First-principles data

compound & symmetry & system & method & remark & result \\
\hline
triclinic C$_{12}$H$_{12}$N$_2$Se$_2$ & P-1 & at 3 GPa & SevenNet-l3i5+D3(BJ) (machine-learned potential) & - & volume 8.9 Å³/atom \\
tetragonal Mn$_2$Fe$_5$In & I4/mmm & - & PBEsol & - & volume 11.8 Å³/atom \\
HfZrTiN3 & P21/m & - & r2SCAN & - & density of states within about 0.4 eV of the Fermi level 0.344 states/eV per atom; energy relative to the P2/m order -5.302 meV/atom \\
Te2As2Se & R-3m & - & PET-MAD-S 1.6+D3(BJ) (machine-learned potential) & - & energy of formation -0.06 eV/atom \\
orthorhombic MnCoSi & Pnma & -2% uniaxial strain along [010] & MACE-MPA-0 (machine-learned potential) & - & energy relative to the unstrained cell 1.548 meV/atom; uniaxial stress, positive in tension -1.937 GPa \\
triclinic MgCd$_3$ZnS$_3$Se$_2$ & P1 & P1 order with 47% unlike pairs & HSE06 & - & energy of formation -0.94 eV/atom \\
orthorhombic Cd$_4$OS$_3$ & Pmn2$_1$ & -1.5% uniaxial strain along [100] & r2SCAN & - & volume 22.8 Å³/atom \\
Hg3ZnSTe3 & R3m & +5.4% shear strain between [11-20] and [0001] & HSE06 & - & mean distance to the nearest neighbour 2.595 Å; shortest distance from Hg to its first shell of neighbours 2.600 Å; longest distance from Hg to its first shell of neighbours 2.938 Å \\
HfPdNiAl & P63mc & - & RPA@r2SCAN & - & energy relative to the P-3m1 structure 13.00 meV/atom \\
monoclinic Ba$_2$Au$_6$AlTl$_5$ & Pm & - & HSE06 & doubtful: it includes the strain energy of another functional's geometry & energy of formation -0.37 eV/atom \\
tetragonal Pt$_4$AgZn$_3$ & I4/mmm & - & SevenNet-l3i5 (machine-learned potential) & - & lowest optical phonon at the zone centre (negative if imaginary) 60.61 cm⁻¹ \\
monoclinic Y$_4$SeTe$_5$ & C2/m & on the lattice of Y4STe5 & PBEsol & - & mean distance to the nearest neighbour 2.955 Å; mean distance from the Se site to its 6 nearest neighbours 2.957 Å \\